Simulation summary

| Crystal | Space group | Method | Result |
|---|---|---|---|
| Na₃In₃CrO₈ | R3̄m | r²SCAN+U | number of electrons in occupied 2p states per O atom 5.0; O 2p-band center vs. VBM (occupied states) -2.16 eV |
| Nd₂Ir₃Ge₅ | Ibam | r²SCAN | number of electrons in occupied 4p states per Ge atom 2.7; occupied Ge 4p band center relative to the Fermi level -3.86 eV |
| Zr₂MnIr | P4/mmm | r²SCAN | number of electrons in occupied 4d states per Zr atom 3.1; occupied Zr 4d band center relative to the Fermi level -2.57 eV; number of electrons in occupied 3d states per Mn atom 5.7; occupied Mn 3d band center relative to the Fermi level -2.31 eV; number of electrons in occupied 5d states per Ir atom 7.9; occupied Ir 5d band center relative to the Fermi level -3.45 eV |
| Sr₅GeSi₂ | I4/mcm | r²SCAN | number of electrons in occupied 4s states per Ge atom 1.7; occupied Ge 4s band center relative to the Fermi level -7.36 eV; number of electrons in occupied 4p states per Ge atom 4.3; occupied Ge 4p band center relative to the Fermi level -1.07 eV; number of electrons in occupied 3p states per Si atom 4.0; occupied Si 3p band center relative to the Fermi level -1.45 eV |
| Ba₁₀As₄O₃ | I4/mmm | r²SCAN+rVV10 | number of electrons in occupied 2p states per O atom 5.3; occupied O 2p band center relative to the Fermi level -4.53 eV |
| (H₃O)ClO₄ | P2₁/c | r²SCAN+rVV10 | number of electrons in occupied 1s states per H atom 0.4; H 1s-band center vs. VBM (occupied states) -8.23 eV; number of electrons in occupied 3p states per Cl atom 1.4; Cl 3p-band center vs. VBM (occupied states) -7.06 eV; number of electrons in occupied 2p states per O atom 4.7; O 2p-band center vs. VBM (occupied states) -3.27 eV |
| AgNiBr₄ | P2/m | r²SCAN+U+rVV10 | number of electrons in occupied 4d states per Ag atom 9.7; occupied Ag 4d band center relative to the Fermi level -3.43 eV; number of electrons in occupied 3d states per Ni atom 8.3; occupied Ni 3d band center relative to the Fermi level -3.93 eV; number of electrons in occupied 4p states per Br atom 5.4; occupied Br 4p band center relative to the Fermi level -2.55 eV |
| PtInGa₃ | P2₁/m | r²SCAN | number of electrons in occupied 4s states per Ga atom 1.1; occupied Ga 4s band center relative to the Fermi level -6.40 eV; number of electrons in occupied 4p states per Ga atom 2.0; occupied Ga 4p band center relative to the Fermi level -4.30 eV |